Calculated properties

## isolated Co adatom at the A-type step (square microfacet) of Ir(111)
transition-state theory on RPBE with r²SCAN+rVV10's prefactor results
remark: the same calculation in r2SCAN+rVV10 missed its lab check on barriers; the prefactor is assumed, and may be tenfold off
kex,down per path (T = 25 °C): 0.019 s⁻¹
kex,down per path (T = 100 °C): 13 s⁻¹
kex,down per path (T = 250 °C): 22000 s⁻¹
kex,down per path (T = 400 °C): 1.4e+06 s⁻¹

## lone Cr adatom on stepped Hf(0001) at the B step (triangular microfacet)
transition-state theory on RPBE with PBEsol's prefactor results
remark: the same calculation in r2SCAN+rVV10 missed its lab check on barriers; the search for paths was incomplete; a saddle lies slightly off the traced path; the prefactor is assumed, and may be tenfold off
kex,down per path (T = 25 °C): 11 s⁻¹
kex,down per path (T = 100 °C): 2000 s⁻¹
kex,down per path (T = 250 °C): 730000 s⁻¹
kex,down per path (T = 400 °C): 2e+07 s⁻¹